DFT results

Compound; System; Theory; Remark; Electric quadrupole coupling constant C_Q of the O-17 nucleus [MHz]
low-density amorphous InGaZnO4 (4.75 g/cm³); "O atom (bonded to 2 In and 1 Ga; 3.82 Å from the defect) at interstitial H (charge +1; as a hydroxyl; nearest metals In at 2.5 Å, In at 2.5 Å, Zn at 2.6 Å, In at 2.7 Å and In at 2.7 Å)"; HSE06 on r2SCAN geometries; "such values missed their lab check; a learned potential made the glass"; 4.75